compound & symmetry & case & functional & result & expt. \\
\hline
Mo₂OBr₂ & #12 & - & r2SCAN+U+rVV10 & largest site-resolved magnetic moment 2.14 μB; saturation magnetisation μ_0M_s 0.00 T; energy by which FM order is favored over the best competing order -416 meV per magnetic atom & - \\
ZrRu2O7 & P21/c & - & r2SCAN+rVV10 & V/N 11 Å^3/atom & - \\
AuPdV & #15 & - & r²SCAN & heat of formation -0.3 eV per atom & - \\
VPd₂Se₄ & #55 & - & r²SCAN & shear modulus of elasticity 21 GPa; modulus of elasticity in tension 56 GPa & - \\
PtCoBaO₄ & #59 & - & r2SCAN+U & heat of formation -1.6 eV per atom & - \\
TiFe₂BaO₆ & #8 & - & r2SCAN+U & calculated minimum direct energy gap 1.07 eV & - \\
MnTiTe2 & Pnnm & - & r2SCAN+rVV10 & magnetic moment 0.0 Bohr magnetons per atom & - \\
Li2Tc4O9 & C2/c & - & r²SCAN & shear modulus of elasticity 80 GPa; modulus of elasticity in tension 203 GPa & - \\
MgTa & P4/mmm & - & r²SCAN & heat of formation 0.4 eV per atom & - \\
ScAgSrTe₃ & #63 & - & r2SCAN+rVV10 & shear modulus of elasticity 20 GPa; modulus of elasticity in tension 52 GPa & - \\
CrY₆Ge & #123 & - & r²SCAN & magnetic moment 0.1 Bohr magnetons per atom & - \\
CaRhAs & P213 & - & r2SCAN+rVV10 & V/N 21 Å^3/atom & - \\
Fe₂MgO₄ & #227 & - & r2SCAN+U & magnetic moment 0.0 Bohr magnetons per atom & saturation moment per atom = 0.157 μB (spinel, 0 K) \\
Ta2NiH3 & Pna21 & - & r²SCAN & V/N 9 Å^3/atom & - \\
Sr3MgAs6O18I2 & P3 & (0001) surface & r2SCAN+rVV10 & γ_surf 0.1 J m-2 & - \\
Cr₂GeO₆ & #136 & - & r2SCAN+U & V/N 9 Å^3/atom & - \\